PBEsol on HSE06 geometries run on low quartz (O2Si), Si-site Ir (Ir_Si), charge -1, spin 1, about C2 symmetry, nucleus: Si with 4 O at 1.60 to 1.63 Å, 3.03 Å from the atom with the most spin, mean of 2 alike (remark: the isotropic part lacks core polarization) finished: Si-29 contact hyperfine constant = -1.19 MHz, anisotropic HF interaction constant b for ²⁹Si (defined by A∥ = a + 2b) = -0.84 MHz